Calculated properties

Compound, Symmetry, Case, Method, Remark, Result
Nb₃WMo₂, -, "(010)-oriented film, ~8 Å slab cut parallel to {100} of the tetragonal parent structure, with Ta occupying the outermost Mo sites", GGA-PBEsol, -, density of states within about 0.2 eV of the Fermi level 1.034 states/eV per atom
Y₂RuNi, #123, -, r²SCAN, doubtful, density of states within about 0.2 eV of the Fermi level 0.443 states/eV per atom; mean Fermi velocity 4.500 10⁵ m/s
Sc2Pt4AlGe, Amm2, -, r²SCAN+SOC, -, density of states within about 0.2 eV of the Fermi level 0.266 states/eV per atom
ScPtSn, P63mc, "(10-10) surface, 7.8 Å film", r²SCAN, -, density of states within about 0.2 eV of the Fermi level 0.701 states/eV per atom
nickel selenide, -, "(110)-oriented film, thickness ≈ 9 Å", HSE12s, -, density of states within about 0.2 eV of the Fermi level 0.592 states/eV per atom
Sr₃PdCu, -, "(010)-oriented film, film thickness ~8 Å, plane indexed on the ordered lattice, Na replacing the outermost Sr atoms", optB88-vdW, -, density of states within about 0.2 eV of the Fermi level 0.507 states/eV per atom
RhCu(110) surface, #141, 11.7 Å thick layer, HSE12, -, density of states within about 0.2 eV of the Fermi level 0.428 states/eV per atom
TaSnSSe₃, #6, "ultrathin sheet, number of layers: 1", LDA, -, density of states within about 0.2 eV of the Fermi level 0.404 states/eV per atom
Nb3Se2, I4/mmm, "sheet, 3 layers", optB88-vdW, -, density of states within about 0.2 eV of the Fermi level 0.381 states/eV per atom
In4Sn, P4/nbm, "(101) surface, 9.2 Å film", r²SCAN, -, density of states within about 0.2 eV of the Fermi level 0.387 states/eV per atom
TiIrZn₂(110) surface, #216, 8.6 Å thick layer, HISS+SOC, "doubtful: the cells may differ in a second way, such as a distortion that only some of them made, so their differences needn't come from the stated change", density of states within about 0.2 eV of the Fermi level 0.372 states/eV per atom
RhPd₄, #166, -, r²SCAN+rVV10, -, density of states within about 0.2 eV of the Fermi level 1.833 states/eV per atom
Pd₂Au₂Bi, -, "(100)-oriented film, film thickness ~14 Å, plane indexed on the ordered lattice, Cu replacing the outermost Au atoms", WC, -, density of states within about 0.2 eV of the Fermi level 0.503 states/eV per atom
FeCoNi₃(001) surface, #63, 13.9 Å thick layer, GGA-PBEsol, -, density of states within about 0.2 eV of the Fermi level 0.978 states/eV per atom; spin polarisation near the Fermi level -64.75 %; largest spin moment on one atom 3.001 μB
MoNi₂, -, "(001)-oriented film, t_film ≈ 8 Å, surface ∥ parent {0001}_hex, Pt replacing the outermost Ni", WC, -, density of states within about 0.2 eV of the Fermi level 0.770 states/eV per atom
TaNbPd, #129, -, HSEsol+SOC, -, density of states within about 0.2 eV of the Fermi level 0.610 states/eV per atom
Sc₃Pd₂Zn₃(101̄0) surface, #189, 6.0 Å thick layer, r²SCAN+D3(BJ), doubtful, density of states within about 0.2 eV of the Fermi level 0.884 states/eV per atom
TaVRuAl, #216, -, v2-sregTM, -, density of states within about 0.2 eV of the Fermi level 0.187 states/eV per atom; mean Fermi velocity 2.573 10⁵ m/s; spin polarisation near the Fermi level -30.25 %; largest spin moment on one atom 2.143 μB
YRhPdZn(110) surface, #216, 9.1 Å thick layer, HSE, doubtful, density of states within about 0.2 eV of the Fermi level 0.385 states/eV per atom
Sc2RuGeSi, C2/m, -, r²SCAN, -, density of states within about 0.2 eV of the Fermi level 0.500 states/eV per atom
SrPt₂GaAl, #119, -, TM, -, density of states within about 0.2 eV of the Fermi level 0.463 states/eV per atom
Ca₄YIn₅, #123, -, HSE, -, density of states within about 0.2 eV of the Fermi level 0.376 states/eV per atom
SrPdP(112̄0) surface, #187, 8.2 Å thick layer, r²SCAN+D3(BJ)-ATM+SOC, -, density of states within about 0.2 eV of the Fermi level 0.647 states/eV per atom
CuSn₂, #225, -, OFR2, doubtful, density of states within about 0.2 eV of the Fermi level 0.504 states/eV per atom; mean Fermi velocity 10.58 10⁵ m/s
UPt₂Sn(112̄0) surface, #194, 6.2 Å thick layer, GGA-PBEsol, -, density of states within about 0.2 eV of the Fermi level 1.868 states/eV per atom; spin polarisation near the Fermi level 39.38 %; largest spin moment on one atom 1.953 μB
Sn₃Si₆C, #44, -, HSE, -, density of states within about 0.2 eV of the Fermi level 0.119 states/eV per atom
In₄GaAsSb₄, #160, -, HSE, -, density of states within about 0.2 eV of the Fermi level 0.023 states/eV per atom
YPd2Sn2, P4/nmm, "(100) surface, 4.4 Å film", rev-vdW-DF2, -, density of states within about 0.2 eV of the Fermi level 0.647 states/eV per atom
HfNiGe(101̄0) surface, #186, 3.5 Å thick layer, r²SCAN, -, density of states within about 0.2 eV of the Fermi level 1.356 states/eV per atom
LaZnSi(112̄0) surface, #187, 23.0 Å thick layer, rev-vdW-DF2, -, density of states within about 0.2 eV of the Fermi level 0.843 states/eV per atom
Pd5Ge, C2/m, "(110) surface, 13.3 Å film", r²SCAN, -, density of states within about 0.2 eV of the Fermi level 0.569 states/eV per atom
MgYAl₄(100) surface, #71, 4.5 Å thick layer, r²SCAN+rVV10, -, density of states within about 0.2 eV of the Fermi level 0.589 states/eV per atom